Task: estimate the GGA-PBEsol result for Ga4AlPAs4 in R3m (-1.5% biaxial strain in the (0001) plane).
Answer: volume per atom 21.7 A^3/atom

Q: What does rVV10 give for ordered InTeBr0.5I0.5 in Cm?
A: The wavenumber of the lowest-lying optical phonon at the Brillouin zone centre (negative if imaginary) is 22.16 cm^-1.

Task: estimate the WC result for CsK2F3 in P-3m1.
Answer: electron effective mass m* 0.46 m_e

Task: estimate the mBEEF result for hexagonal cadmium telluride (+3% shear strain between [11-20] and [1-100]).
Answer: strain energy 1.233 meV/atom and shear stress τ 0.372 GPa

Q: What does GGA-PBEsol give for Ta4Si2CN in P-3m1?
A: The wavenumber of the lowest-lying optical phonon at the Brillouin zone centre (negative if imaginary) is 84.91 cm^-1, the phonon contribution to the basal-plane electrical resistivity at 300 K is 29.32 uOhm cm, the phonon resistivity ρph parallel to c at T = 300 K is 28.73 uOhm cm, the electron-phonon coupling parameter is 0.624 and the electronic mean free path ℓ at 300 K is 5.055 nm.

Q: What does HSE give for Na2FeBr4 in Cmmm?
A: The net magnetization is 0.57 μB/atom.

Task: estimate the HISS+SOC result for PdIn4Sb in C2/m.
Answer: mean density of states in a window of roughly ±0.2 eV centred on EF 0.350 states/eV per atom

Task: estimate the TASK result for ordered Ga0.5In0.5S in R3m.
Answer: electron effective mass m* 0.33 m_e